{"compound": "AuCuSn2", "space_group": "Pmma", "method": "PBE", "longest Au bond length in the first coordination shell [Å]": 2.955}